First-principles data

NbWS2Se2 [Cm]
functional: PBE+D3(BJ)
a-axis lattice constant: 12.20 angstrom
b-axis length: 3.296 angstrom
lattice constant c: 5.720 angstrom